Simulation summary

PBE gives Sn3SbAs2 in Immm a V/N of 26 Å³ per atom.